With r2SCAN + T-matrix and Boltzmann transport, we obtain for an indium-for-gallium substitution in gallium(III) nitride (GaN) (with 1 × 10²⁰ cm⁻³ of charge-neutral defects) (remark: this method missed its lab check) a mean phonon-defect scattering rate from the mass change alone (1 THz) of 0.020 ns⁻¹, a mean phonon-defect scattering rate from the mass change alone (1.5 THz) of 0.11 ns⁻¹, a mean phonon-defect scattering rate from the mass change alone (2 THz) of 0.42 ns⁻¹, a mean phonon-defect scattering rate from the mass change alone (3 THz) of 3.8 ns⁻¹, a mean phonon-defect scattering rate from the mass change alone (4 THz) of 32 ns⁻¹ and a mean phonon-defect scattering rate from the mass change alone (6 THz) of 19 ns⁻¹. Calculations on a free-standing (101) film of 8 cation layers cut from polar orthorhombic (Pca21) HfO2 (polar axis c, with 1 × (Cl⁻ added on the positive face and H⁺ added on the negative face) per 36 Å² cell) with r2SCAN+rVV10 (remark: not checked against measurements; sensitive to the arrangement of H; the k-mesh can miss a band edge) yield an electron affinity (from the bulk band edge, polarization's positive face) of 2.58 eV and an electron affinity (from the bulk band edge, polarization's negative face) of 1.20 eV.